{"compound": "CuPd₃", "space_group": "No. 139", "method": "r2SCAN", "imaginary dielectric function ε_2 (interband only) at 3 eV": 10, "imaginary dielectric function ε_2 (interband only) at 5 eV": 5.4}
{"compound": "IrMg₁₃", "space_group": "No. 12", "method": "r2SCAN", "imaginary dielectric function ε_2 (interband only) at 3 eV": 7.0, "imaginary dielectric function ε_2 (interband only) at 5 eV": 1.7}